Simulation summary

Task: estimate the r²SCAN result for KAlSi2O6 in P1, #1 (remark: without LO-TO splitting).
Answer: top optical phonon 1140 cm-1

Q: What does r²SCAN+rVV10 give for RbAgSe in Pnma, #62 (remark: without LO-TO splitting)?
A: The top optical phonon is 257 cm-1.

Task: estimate the r²SCAN+rVV10 result for AgAuBr4 in I4/mcm, #140 (remark: without LO-TO splitting).
Answer: top optical phonon 230 cm-1

Task: estimate the r²SCAN+rVV10 result for tungsten difluoride dioxide in Fmm2, #42 (remark: without LO-TO splitting).
Answer: top optical phonon 820 cm-1

Q: What does r²SCAN give for KNa5Te2F2 in P4/mmm (remark: without LO-TO splitting)?
A: The top optical phonon is 313 cm-1.

Q: What does r²SCAN give for lithium metagermanate in Cmc21, #36 (remark: without LO-TO splitting)?
A: The top optical phonon is 810 cm-1.

Task: estimate the r²SCAN+rVV10 result for CsCuSe4 in P212121, #19 (remark: without LO-TO splitting).
Answer: top optical phonon 241 cm-1

Task: estimate the r²SCAN result for LaGeTaO6 in P312 (remark: without LO-TO splitting).
Answer: top optical phonon 762 cm-1

Task: estimate the r²SCAN result for NaLiRa2F6 in P4/mmm, #123 (remark: without LO-TO splitting).
Answer: top optical phonon 511 cm-1

Q: What does r²SCAN give for calcium scandium germanate garnet (remark: without LO-TO splitting)?
A: The top optical phonon is 826 cm-1.

Task: estimate the r²SCAN result for Li2ZrF6 in P21/c (remark: without LO-TO splitting).
Answer: top optical phonon 611 cm-1

Q: What does r²SCAN+rVV10 give for BiGeSbSe4 in R3m, #160 (remark: without LO-TO splitting)?
A: The top optical phonon is 203 cm-1.

Q: What does r²SCAN give for ZnSe2S in Ama2 (remark: without LO-TO splitting)?
A: The top optical phonon is 345 cm-1.

Task: estimate the r²SCAN+rVV10 result for ZrNb2O6F2 in Cm, #8 (remark: without LO-TO splitting).
Answer: top optical phonon 869 cm-1

Q: What does r²SCAN+rVV10 give for NaCa(BF4)3 in P312, #149 (remark: without LO-TO splitting)?
A: The top optical phonon is 1177 cm-1.

Task: estimate the r²SCAN result for SnF2 in Ama2 (remark: without LO-TO splitting).
Answer: top optical phonon 387 cm-1

Q: What does r²SCAN give for sodium aluminum sulfate in P-4, #81 (remark: without LO-TO splitting)?
A: The top optical phonon is 1293 cm-1.

Q: What does HSE give for LiMoO3F in P21/m (remark: without LO-TO splitting)?
A: The top optical phonon is 1055 cm-1.

Task: estimate the r²SCAN result for thallium perrhenate in Cmc21, #36 (remark: without LO-TO splitting).
Answer: top optical phonon 993 cm-1

Task: estimate the r²SCAN result for Na2CuAlP2 in Ibam, #72 (remark: without LO-TO splitting).
Answer: top optical phonon 431 cm-1

Q: What does r²SCAN give for LiAg(SO4)2 in P21/c, #14 (remark: without LO-TO splitting)?
A: The top optical phonon is 1317 cm-1.

Task: estimate the r²SCAN result for NaW2O6F in Cc, #9 (remark: without LO-TO splitting).
Answer: top optical phonon 1011 cm-1

Q: What does r²SCAN give for Ruddlesden-Popper Sr2ZrO4 (remark: without LO-TO splitting)?
A: The top optical phonon is 595 cm-1.

Task: estimate the r²SCAN result for Nb2BP2O10(PO4) in P1, #1 (remark: without LO-TO splitting).
Answer: top optical phonon 1241 cm-1